Computed values

Sr4ScNbSe8 (space group C2/m) / PBEsol / computed band gap 0.00 eV
Ge3Si3N8 (space group R3), +2.25% biaxial strain in the (0001) plane / PBE0@PBE / computed band gap 4.39 eV